Compound, Symmetry, Functional, Result
Ga2Cu2ZrHf, "P-6m2, no. 187", DFT-r2SCAN, free-carrier plasma energy without interband screening 2.71 eV; lowest unscreened intraband plasma energy over electric-field directions 2.03 eV; energy of the lowest-lying plasmon 14.19 eV; total solar absorptance of an opaque surface 47 %; VLT (10 nm film) 28 %; bandwidth of hyperbolic dispersion 0.00 eV
Mg2CaSr2, "P4/mbm, no. 127", DFT-r2SCAN, free-carrier plasma energy without interband screening 3.94 eV; lowest unscreened intraband plasma energy over electric-field directions 3.78 eV; energy of the lowest-lying plasmon 8.94 eV; Q_LSP (−ε′/ε″) at 633 nm 2.9; total solar absorptance of an opaque surface 21 %; VLT (10 nm film) 66 %
Ba2Zn4InGe3, P-4m2, DFT-r2SCAN, free-carrier plasma energy without interband screening 4.09 eV; lowest unscreened intraband plasma energy over electric-field directions 1.39 eV; energy of the lowest-lying plasmon 11.79 eV; total solar absorptance of an opaque surface 45 %; VLT (10 nm film) 23 %; bandwidth of hyperbolic dispersion 0.00 eV
TiHf2N3, "I4/mmm, no. 139", DFT-r2SCAN, free-carrier plasma energy without interband screening 7.02 eV; lowest unscreened intraband plasma energy over electric-field directions 3.88 eV; energy of the lowest-lying plasmon 3.22 eV; optical transparency window width ΔE above the plasmon 0.00 eV; Q_LSP (−ε′/ε″) at 633 nm 1.8; total solar absorptance of an opaque surface 23 %